Calculated properties

NiPdF4 in I-4m2, no. 119 by r2SCAN+U → ΔE_f -1.76 eV atom⁻¹
Ra7SrO8 in P4/mmm, no. 123 by r2SCAN+rVV10 → shear modulus G 35 GPa, Young's modulus E 90 GPa
K2Mn2CrS4 in Ibam, no. 72, transition: Néel by r2SCAN+rVV10 fit to orders → Weiss temperature θ from a fit to spin-configuration energies -2130 K
PNH3Br3 in P-1 by r2SCAN+D4 → volume 19.6 Å^3/atom
ThOF2 in P63/mmc, no. 194 by hybrid DFT (HSE06) → theoretical minimum direct band gap 7.19 eV, density 9.19 g/cm³, energy relative to the most stable decomposition products 46 meV atom⁻¹ [expt.: ThOF2 (phase not stated): density 9.1 g/cm³]
ZnTc2S4 in I-4m2 by DFT (r2SCAN) → volume 17.6 Å^3/atom
Ti3Pt3Sn2Si in P3m1, no. 156 by DFT (r2SCAN) → volume 18.8 Å^3/atom
KCu4Se4 in Cmmm, no. 65 by PBEsol, quasi-harmonic to first order → orientationally averaged linear TEC α at T = 300 K (GGA-PBEsol) 25.0 ppm/K, PBEsol Grüneisen parameter γ at 300 K 0.83, PBEsol linear CTE along a at 300 K 19.9 ppm/K, b-axis coefficient of thermal expansion α_b at 300 K calculated with PBEsol 33.9 ppm/K, α_c (300 K, PBEsol) 21.3 ppm/K
K2NbHO3 in I4mm, no. 107 by DFT (r2SCAN) → volume 15.4 Å^3/atom
RbMn4As3 in P4/mmm by r2SCAN+rVV10 → largest atom-resolved magnetic moment 3.94 Bohr magnetons, saturation magnetic polarisation J_s 0.00 T, magnetic energy difference ΔE = E_other − E_FM (lowest-energy other order) -392 meV per magnetic atom
Ca2CdSb2 in Pnma, no. 62 by hybrid DFT (HSE06) → theoretical band gap 0.77 eV
MgB2N2 in R-3m, no. 166 by hybrid DFT (HSE06) → ΔE_f -0.63 eV atom⁻¹
ordered LaAs0.25P0.75 in R-3m, no. 166 by r2SCANh → theoretical band gap 0.36 eV
CoMnS2 in Pmn21, no. 31 by DFT (r2SCAN) → largest atom-resolved magnetic moment 4.06 Bohr magnetons, saturation magnetic polarisation J_s 0.00 T, magnetic energy difference ΔE = E_other − E_FM (lowest-energy other order) -230 meV per magnetic atom
Ca3Fe3O8 in Cm, no. 8 by r2SCAN+U → total magnetic moment per atom 0.29 Bohr magnetons per atom
CaLaCd2 in Fm-3m by DFT (r2SCAN) → total magnetic moment per atom 0.00 Bohr magnetons per atom